## trimethyl(pyrrolidino)silane adsorbed on amorphous SiO2 with 4.1 F per nm², coverage 0.69 per nm², intact
r2SCAN+rVV10 results
remark: one small patch, and a learned potential made the glass; the surface is metastable, as it has a lower form
shortest adsorbate-surface H(ads)···Si(surf) contact (non-bonded): 2.90 angstrom
largest Si-N bond length change upon adsorption: 0.011 angstrom